Computed values

* amorphous SiO2 surface with 4.1 OH nm⁻², etch step (*O)2SiF(OH) + HF(g) + H2O(g) → (*O)2SiF2 + H2O(g) + H2O(g) (HF replacing OH, with H2O as the proton's relay), Si site, starting bonds (Å): F 1.59, O 1.59, O 1.61, O 1.63, cell 1.45 nm²: r2SCAN+rVV10 (remark: one patch of a glass that a learned potential made; one site of one small amorphous model; the reference surface relaxed to a lower form; the saddle covers only part of the step; the surface is metastable, as it has a lower form) change in zero-point energy from the adsorbed state to the transition state -0.02 eV, ΔZPE of the transition state relative to the separated reactants 0.18 eV